DFT results

r2SCAN meta-GGA gives Tl3MnO6 (space group R-3) an electrons per atom (filled shells, O 2p) of 4.9 and a band centre from the Fermi level (filled shells, O 2p) of -4.11 eV. r2SCAN meta-GGA predicts that Rb<sub>3</sub>KTl<sub>2</sub>F<sub>6</sub> (space group C2/m) has an electrons per atom (filled shells, Rb 4p) of 5.9, a band centre from the valence band top (filled shells, Rb 4p) of -8.82 eV, an electrons per atom (filled shells, K 3p) of 6.0, a band centre from the valence band top (filled shells, K 3p) of -11.34 eV, an electrons per atom (filled shells, Tl 6s) of 1.8 and a band centre from the valence band top (filled shells, Tl 6s) of -2.64 eV. r2SCAN meta-GGA predicts that K<sub>2</sub>SnSi<sub>3</sub>O<sub>9</sub> (space group R3) has an electrons per atom (filled shells, K 3p) of 6.0, a band centre from the valence band top (filled shells, K 3p) of -11.06 eV, an electrons per atom (filled shells, Sn 5s) of 0.6, a band centre from the valence band top (filled shells, Sn 5s) of -6.59 eV, an electrons per atom (filled shells, Sn 5p) of 0.9 and a band centre from the valence band top (filled shells, Sn 5p) of -4.01 eV. r2SCAN meta-GGA gives La<sub>4</sub>C<sub>5</sub> (space group Pbam) an electrons per atom (filled shells, La 5d) of 1.9, a band centre from the Fermi level (filled shells, La 5d) of -2.45 eV, an electrons per atom (filled shells, La 4f) of 0.2, a band centre from the Fermi level (filled shells, La 4f) of -2.16 eV, an electrons per atom (filled shells, C 2p) of 3.0 and a band centre from the Fermi level (filled shells, C 2p) of -3.72 eV. r2SCAN meta-GGA predicts that ScHf<sub>3</sub> (space group Pmm2) has an electrons per atom (filled shells, Sc 3d) of 1.8, a band centre from the Fermi level (filled shells, Sc 3d) of -1.21 eV, an electrons per atom (filled shells, Hf 5d) of 3.1 and a band centre from the Fermi level (filled shells, Hf 5d) of -1.42 eV. r2SCAN meta-GGA gives Zr<sub>2</sub>TiNi<sub>2</sub>Pd<sub>2</sub>As<sub>4</sub> (space group Pm) an electrons per atom (filled shells, Zr 4d) of 3.1, a band centre from the Fermi level (filled shells, Zr 4d) of -3.04 eV, an electrons per atom (filled shells, Ti 3d) of 2.9, a band centre from the Fermi level (filled shells, Ti 3d) of -2.31 eV, an electrons per atom (filled shells, Ni 3d) of 8.9 and a band centre from the Fermi level (filled shells, Ni 3d) of -2.13 eV. r2SCAN meta-GGA predicts that ZrTi<sub>2</sub>Ni<sub>2</sub>Pd<sub>2</sub>As<sub>4</sub> (space group Pm) has an electrons per atom (filled shells, Zr 4d) of 3.2, a band centre from the Fermi level (filled shells, Zr 4d) of -3.10 eV, an electrons per atom (filled shells, Ti 3d) of 2.9, a band centre from the Fermi level (filled shells, Ti 3d) of -2.26 eV, an electrons per atom (filled shells, Ni 3d) of 8.9 and a band centre from the Fermi level (filled shells, Ni 3d) of -2.40 eV. r2SCAN meta-GGA gives Y2In (space group P-62m) an electrons per atom (filled shells, Y 4d) of 1.9, a band centre from the Fermi level (filled shells, Y 4d) of -1.28 eV, an electrons per atom (filled shells, In 5s) of 1.2, a band centre from the Fermi level (filled shells, In 5s) of -5.62 eV, an electrons per atom (filled shells, In 5p) of 2.6 and a band centre from the Fermi level (filled shells, In 5p) of -1.51 eV. r2SCAN+rVV10 predicts that Na<sub>2</sub>LiI<sub>3</sub> (space group Immm) has an electrons per atom (filled shells, I 5p) of 5.7 and a band centre from the valence band top (filled shells, I 5p) of -1.12 eV. r2SCAN meta-GGA gives NiPd<sub>2</sub>As<sub>4</sub> (space group C2/m) an electrons per atom (filled shells, As 4p) of 3.4 and a band centre from the Fermi level (filled shells, As 4p) of -3.99 eV. r2SCAN meta-GGA predicts that HfZrTiNi4As4 (space group Pm) has an electrons per atom (filled shells, Hf 5d) of 3.2, a band centre from the Fermi level (filled shells, Hf 5d) of -3.31 eV, an electrons per atom (filled shells, Zr 4d) of 3.2, a band centre from the Fermi level (filled shells, Zr 4d) of -3.12 eV, an electrons per atom (filled shells, Ti 3d) of 3.0 and a band centre from the Fermi level (filled shells, Ti 3d) of -2.37 eV. r2SCAN meta-GGA predicts that Cu2CoSnSe4 (space group I-4) has an electrons per atom (filled shells, Cu 3d) of 9.8, a band centre from the valence band top (filled shells, Cu 3d) of -2.00 eV, an electrons per atom (filled shells, Co 3d) of 7.5, a band centre from the valence band top (filled shells, Co 3d) of -2.78 eV, an electrons per atom (filled shells, Sn 5s) of 1.4 and a band centre from the valence band top (filled shells, Sn 5s) of -8.32 eV. r2SCAN meta-GGA gives RuRhPd (space group P4/nmm) an electrons per atom (filled shells, Ru 4d) of 7.1, a band centre from the Fermi level (filled shells, Ru 4d) of -3.22 eV, an electrons per atom (filled shells, Rh 4d) of 8.2, a band centre from the Fermi level (filled shells, Rh 4d) of -2.97 eV, an electrons per atom (filled shells, Pd 4d) of 9.2 and a band centre from the Fermi level (filled shells, Pd 4d) of -2.85 eV. r2SCAN+rVV10 gives beta-mercury(I) molybdate an electrons per atom (filled shells, Hg 5d) of 9.9, a band centre from the valence band top (filled shells, Hg 5d) of -5.62 eV, an electrons per atom (filled shells, Mo 4d) of 3.4, a band centre from the valence band top (filled shells, Mo 4d) of -4.82 eV, an electrons per atom (filled shells, O 2p) of 4.8 and a band centre from the valence band top (filled shells, O 2p) of -3.30 eV. r2SCAN meta-GGA predicts that Hf3PdCu2Al3 (space group P-62m) has an electrons per atom (filled shells, Al 3p) of 2.5 and a band centre from the Fermi level (filled shells, Al 3p) of -3.07 eV. r2SCAN meta-GGA predicts that PaSnN (space group P4/nmm) has an electrons per atom (filled shells, Sn 5p) of 2.5, a band centre from the Fermi level (filled shells, Sn 5p) of -2.48 eV, an electrons per atom (filled shells, N 2p) of 3.7 and a band centre from the Fermi level (filled shells, N 2p) of -4.34 eV. r2SCAN+U+rVV10 predicts that Tl3In3CrCl8 (space group C2/m) has an electrons per atom (filled shells, Tl 6s) of 1.9, a band centre from the valence band top (filled shells, Tl 6s) of -4.49 eV, an electrons per atom (filled shells, Tl 6p) of 0.8, an electrons per atom (filled shells, In 5s) of 1.9, a band centre from the valence band top (filled shells, In 5s) of -2.72 eV and an electrons per atom (filled shells, In 5p) of 0.8. r2SCAN meta-GGA gives CsGaUO<sub>2</sub>(PO<sub>4</sub>)<sub>2</sub> (space group P-1) an electrons per atom (filled shells, Cs 5p) of 6.0, a band centre from the valence band top (filled shells, Cs 5p) of -5.81 eV, an electrons per atom (filled shells, Ga 4s) of 0.5, a band centre from the valence band top (filled shells, Ga 4s) of -7.70 eV, an electrons per atom (filled shells, Ga 4p) of 0.8 and a band centre from the valence band top (filled shells, Ga 4p) of -5.00 eV. r2SCAN meta-GGA predicts that Ca<sub>4</sub>Cu<sub>5</sub>Sn<sub>3</sub> (space group Cm) has an electrons per atom (filled shells, Cu 3d) of 9.8, a band centre from the Fermi level (filled shells, Cu 3d) of -2.98 eV, an electrons per atom (filled shells, Sn 5s) of 1.6, a band centre from the Fermi level (filled shells, Sn 5s) of -7.64 eV, an electrons per atom (filled shells, Sn 5p) of 3.8 and a band centre from the Fermi level (filled shells, Sn 5p) of -2.54 eV. r2SCAN meta-GGA predicts that V<sub>6</sub>Ga<sub>2</sub>C (space group I4/mmm) has an electrons per atom (filled shells, V 3d) of 3.9, a band centre from the Fermi level (filled shells, V 3d) of -1.79 eV, an electrons per atom (filled shells, Ga 4s) of 1.2, a band centre from the Fermi level (filled shells, Ga 4s) of -7.28 eV, an electrons per atom (filled shells, Ga 4p) of 2.6 and a band centre from the Fermi level (filled shells, Ga 4p) of -2.93 eV. r2SCAN meta-GGA gives NaPdZr<sub>2</sub>F<sub>11</sub> (space group C2/m) an electrons per atom (filled shells, Pd 4d) of 8.2, a band centre from the valence band top (filled shells, Pd 4d) of -1.22 eV, an electrons per atom (filled shells, Zr 4d) of 1.5, a band centre from the valence band top (filled shells, Zr 4d) of -4.61 eV, an electrons per atom (filled shells, F 2p) of 5.6 and a band centre from the valence band top (filled shells, F 2p) of -3.49 eV. r2SCAN meta-GGA gives MgZn2BeO4 (space group I-42m) an electrons per atom (filled shells, Zn 3d) of 9.9, a band centre from the valence band top (filled shells, Zn 3d) of -4.40 eV, an electrons per atom (filled shells, O 2p) of 5.3 and a band centre from the valence band top (filled shells, O 2p) of -2.62 eV. r2SCAN+U predicts that Eu2CrO3 (space group Immm) has an electrons per atom (filled shells, Eu 5d) of 1.1, a band centre from the Fermi level (filled shells, Eu 5d) of -4.54 eV, an electrons per atom (filled shells, Eu 4f) of 6.8, a band centre from the Fermi level (filled shells, Eu 4f) of -0.33 eV, an electrons per atom (filled shells, Cr 3d) of 4.4 and a band centre from the Fermi level (filled shells, Cr 3d) of -3.17 eV. r2SCAN meta-GGA gives MnCu<sub>6</sub>Al (space group P-6m2) an electrons per atom (filled shells, Mn 3d) of 5.6, a band centre from the Fermi level (filled shells, Mn 3d) of -3.46 eV, an electrons per atom (filled shells, Cu 3d) of 9.8, a band centre from the Fermi level (filled shells, Cu 3d) of -3.43 eV, an electrons per atom (filled shells, Al 3p) of 2.9 and a band centre from the Fermi level (filled shells, Al 3p) of -4.04 eV. r2SCAN meta-GGA gives Bi2TiO5 (space group C2/c) an electrons per atom (filled shells, Bi 6s) of 1.8, a band centre from the valence band top (filled shells, Bi 6s) of -8.03 eV, an electrons per atom (filled shells, Bi 6p) of 1.3, a band centre from the valence band top (filled shells, Bi 6p) of -3.74 eV, an electrons per atom (filled shells, Ti 3d) of 2.1 and a band centre from the valence band top (filled shells, Ti 3d) of -3.04 eV. r2SCAN meta-GGA predicts that Sc2ZrSnC (space group P4/mmm) has an electrons per atom (filled shells, Sc 3d) of 1.9, a band centre from the Fermi level (filled shells, Sc 3d) of -2.44 eV, an electrons per atom (filled shells, Zr 4d) of 3.1, a band centre from the Fermi level (filled shells, Zr 4d) of -2.59 eV, an electrons per atom (filled shells, Sn 5s) of 1.4 and a band centre from the Fermi level (filled shells, Sn 5s) of -8.33 eV. r2SCAN meta-GGA predicts that BaUO2(PO4)F (space group P21/c) has an electrons per atom (filled shells, Ba 5p) of 5.9, a band centre from the valence band top (filled shells, Ba 5p) of -10.05 eV, an electrons per atom (filled shells, U 6d) of 1.6, a band centre from the valence band top (filled shells, U 6d) of -3.48 eV, an electrons per atom (filled shells, U 5f) of 2.6 and a band centre from the valence band top (filled shells, U 5f) of -1.78 eV. r2SCAN meta-GGA gives K4Na2Pd(HIO6)2·8H2O (space group P-1) an electrons per atom (filled shells, K 3p) of 6.0, a band centre from the valence band top (filled shells, K 3p) of -12.56 eV, an electrons per atom (filled shells, Pd 4d) of 8.5, a band centre from the valence band top (filled shells, Pd 4d) of -1.42 eV, an electrons per atom (filled shells, H 1s) of 0.4 and a band centre from the valence band top (filled shells, H 1s) of -7.66 eV. r2SCAN+rVV10 gives Cs<sub>2</sub>BaI<sub>2</sub>Cl<sub>2</sub> (space group I4/mmm) an electrons per atom (filled shells, Cs 5p) of 6.0, a band centre from the valence band top (filled shells, Cs 5p) of -7.14 eV, an electrons per atom (filled shells, Ba 5p) of 6.0, a band centre from the valence band top (filled shells, Ba 5p) of -11.20 eV, an electrons per atom (filled shells, I 5p) of 5.7 and a band centre from the valence band top (filled shells, I 5p) of -0.31 eV. r2SCAN+rVV10 gives C<sub>10</sub>H<sub>16</sub>Cl<sub>4</sub>CoN<sub>6</sub>O<sub>2</sub> (space group C2/c) an electrons per atom (filled shells, Co 3d) of 7.3, a band centre from the valence band top (filled shells, Co 3d) of -2.12 eV, an electrons per atom (filled shells, C 2p) of 2.4, a band centre from the valence band top (filled shells, C 2p) of -6.54 eV, an electrons per atom (filled shells, O 2p) of 4.6 and a band centre from the valence band top (filled shells, O 2p) of -4.43 eV. r2SCAN meta-GGA gives Ca<sub>2</sub>Au<sub>4</sub>Ga<sub>3</sub>Sn (space group P-4m2) an electrons per atom (filled shells, Sn 5s) of 1.5, a band centre from the Fermi level (filled shells, Sn 5s) of -7.61 eV, an electrons per atom (filled shells, Sn 5p) of 3.0 and a band centre from the Fermi level (filled shells, Sn 5p) of -3.47 eV. r2SCAN+rVV10 predicts that La<sub>2</sub>MgAlSe<sub>5</sub> (space group Cmc2<sub>1</sub>) has an electrons per atom (filled shells, La 5d) of 1.9, an electrons per atom (filled shells, La 4f) of 0.2, a band centre from the Fermi level (filled shells, La 4f) of -3.18 eV, an electrons per atom (filled shells, Al 3p) of 1.7, an electrons per atom (filled shells, Se 4p) of 4.7 and a band centre from the Fermi level (filled shells, Se 4p) of -4.74 eV.